Simulation summary

r2SCAN predicts that Zr4As3N in Pm-3m has a ΔE_f of -1.06 eV/atom.
rVV10 predicts that AgCl in P42/mnm (remark: doubtful: it includes the strain energy of another functional's geometry) has a ΔE_f of -0.50 eV/atom. In the lab, AgCl (cubic, Fm-3m) shows a formation enthalpy of -127 kJ/mol (293 K).
PBEsol gives CuCo2As2O8 in P-1 a ΔE_f of -0.96 eV/atom.
SevenNet-l3i5 (machine-learned potential) gives Ba4SO3 in Cmce a ΔE_f of -2.27 eV/atom.
PBEsol gives CsCrVCl6 in P312 a ΔE_f of -1.42 eV/atom.
PBEsol gives V2CoNi5 in I4/mmm a ΔE_f of -0.21 eV/atom.
MS-B86bl gives Ti2PdS6 in P-1 (remark: doubtful: it includes the strain energy of another functional's geometry) a ΔE_f of -0.80 eV/atom.
AM05 gives Ni7Ge in P-6m2 a ΔE_f of -0.14 eV/atom.
PET-MAD-S 1.6 (machine-learned potential) predicts that CsIF6 in R-3 has a ΔE_f of -2.08 eV/atom.
r2SCAN+SOC gives Ag2CdSiSe2Te2 in C2 (remark: doubtful: it includes the strain energy of another functional's geometry) a ΔE_f of -0.32 eV/atom.
r2SCAN gives Rh4Zn3Sb in I4/mmm a ΔE_f of -0.51 eV/atom.
rVV10 gives ZnTeMoO6 in P21212 a ΔE_f of -1.69 eV/atom.
vdW-DF-cx predicts that BaLa2Co in R3m (remark: doubtful: it includes the strain energy of another functional's geometry) has a ΔE_f of -0.02 eV/atom.
r2SCAN predicts that Ir12Sn3Ge in P-42m has a ΔE_f of 0.04 eV/atom.
HSE06 gives Nb2W5Mo5 in C2/m a ΔE_f of -0.07 eV/atom.
PBEsol predicts that ordered GaSb0.25P0.75 in P63mc has a ΔE_f of -0.29 eV/atom.